Formula  Symmetry  Case  Functional  Result
Ta₇Se₁₂  C2/m, monoclinic  -  r2SCAN+rVV10  ρλ along the worst axis 130 ×10⁻¹⁶ Ω m²; charge-current spin polarization Pj 14 %
C₁₄H₁₁ClN₂O₄S  P2₁, monoclinic  -  HSE06  calculated bandgap 4.4 eV
InNaF₃  C2/m, monoclinic  -  r2SCAN shifted to the HSE06 gap  direct absorption edge (α = 1 μm⁻¹) 4.59 eV; calculated onset–gap separation (E_onset − E_gap) 1.17 eV; direct absorption edge (α = 10 μm⁻¹) 4.87 eV; direct absorption coefficient at 589 nm 0.00 per μm; theoretical maximum power conversion efficiency of a 0.5 μm thick solar cell from direct absorption 0.0 %
Pt₂Sr₂Sb  Immm, orthorhombic  -  r2SCAN+rVV10  shortest Pt–Pt bond length 2.70 Å; shortest Pt–Sb distance 2.77 Å; shortest Sr–Pt distance 3.16 Å
FeNiRb₂S₄  Fddd, orthorhombic  -  r2SCAN+rVV10 shifted to the HSE06 gap  calculated onset–gap separation (E_onset − E_gap) 0.05 eV; direct absorption edge (α = 10 μm⁻¹) 1.34 eV; direct absorption coefficient at 589 nm 31 per μm; theoretical maximum power conversion efficiency of a 0.5 μm thick solar cell from direct absorption 31.3 %
Nb₂C  Pnnm, orthorhombic  -  r2SCAN  average interband ε₂ between 800 and 2500 nm 35
Ir₂Ru₃W₃  Pmmm, orthorhombic  recoil-free γ-ray resonance absorption by iridium-193  r2SCAN  isomeric shift of iridium referred to Ir metal 1.11 mm/s
YSbTe  P4/nmm, tetragonal  -  r2SCAN+rVV10  L* value 64; CIE a* 5; CIE b* -9; chroma in the CIE L*a*b* colour space 10